DFT results

Within r2SCAN+rVV10 with HSE06 band edges, LaSn3 (110) on InP (110) (remark: this method failed a lab check: a barrier's change between two metals on one substrate) is found to have an electron barrier of 0.46 eV and a hole barrier of 0.92 eV. monolayer WSSe (S side down) on Ta(110) was studied in r2SCAN+rVV10 with HSE06 band edges (remark: this method failed a lab check: a barrier's change between two contacts, against spectra), where its electron barrier equals 0.685 eV and its hole barrier equals 1.245 eV. Within r2SCAN with HSE06 band edges, Si (100) with a RuSb overlayer (remark: this method failed its lab check) is found to have an electron barrier of 0.60 eV and a hole barrier of 0.52 eV. ZnO (10-10) with a RuB2 overlayer was studied in r2SCAN with HSE06 band edges (remark: this method failed its lab check), where its electron barrier equals -0.06 eV and its hole barrier equals 2.56 eV. a-Al0.7Nb0.3O1.8 on top of GaN was studied in r2SCAN with hybrid band edges (remark: a learned potential made the glass; this method failed a lab check: barrier for electrons), where its electron barrier equals 1.496 eV. Within r2SCAN+rVV10 with HSE06 band edges, Ru2Si (010) on Si2N2O (110) (remark: this method failed a lab check: a barrier's change between two metals on one substrate) is found to have an electron barrier of 4.03 eV and a hole barrier of 2.62 eV. ScIr2 on 3C-SiC(001) was studied in r2SCAN with HSE06 band edges (remark: this method failed its lab check), where its electron barrier equals 0.77 eV and its hole barrier equals 1.45 eV. β-Ga2O3 (100) with a HfPt3 overlayer was studied in r2SCAN with HSE06 band edges (remark: this method failed its lab check), where its electron barrier equals 0.85 eV and its hole barrier equals 3.34 eV. a-Dy0.9Ta0.1O0.97N0.42 on top of GaN was studied in r2SCAN with hybrid band edges (remark: a learned potential made the glass; this method failed a lab check: barrier for electrons; 4f levels left out), where its electron barrier equals 1.186 eV. Within r2SCAN with HSE06 band edges, AlN (10-10) with a SrSi overlayer (remark: this method failed its lab check) is found to have an electron barrier of 2.24 eV and a hole barrier of 3.37 eV. AlGaSb2 (110) with a Ti5Sn3 overlayer was studied in r2SCAN with HSE06 band edges (remark: this method failed its lab check), where its electron barrier equals 0.30 eV and its hole barrier equals 0.55 eV. Within r2SCAN+rVV10 with HSE06 band edges, R-3m HgIn(01-12) on F-43m BN(100) (remark: this method failed a lab check: a barrier's change between two metals on one substrate) is found to have an electron barrier of 3.95 eV and a hole barrier of 1.85 eV. β-Ga2O3 (100) with a Mg2Er overlayer was studied in r2SCAN with HSE06 band edges (remark: this method failed its lab check; 4f levels left out), where its electron barrier equals 0.07 eV and its hole barrier equals 4.12 eV. Within r2SCAN+rVV10 with HSE06 band edges, the CuAu (101)/Ta2O5 (111) interface is found to have an electron barrier of 1.33 eV. Within r2SCAN with HSE06 band edges, c-BN (001) with a Nb3Rh overlayer (remark: this method failed its lab check) is found to have an electron barrier of 3.37 eV and a hole barrier of 2.41 eV. Within r2SCAN with HSE06 band edges, Ga2AsSb (001) with an YSb overlayer (remark: this method failed a lab check: a barrier's change between two contacts on one III–V crystal; this method failed a lab check: a barrier's change between two nitrides or other such compounds on Si or Ge) is found to have an electron barrier of 0.33 eV and a hole barrier of 0.08 eV.